Computed values

an O vacancy near the interface of SiO2 on Si3N4 (model 2), 3.2 Å into the amorphous SiO2 from interface 1, at a site bonded to 2 Si / DFT-HSE06 (remark: one site in one model; a metastable level; this method missed its lab check) / transition level above valence band of amorphous Si3N4 (+2/+1) 0.84 eV / transition level below conduction band of amorphous Si3N4 (+2/+1) 3.60 eV / transition level above valence band of amorphous SiO2 (+2/+1) 3.55 eV / transition level below conduction band of amorphous SiO2 (+2/+1) 3.92 eV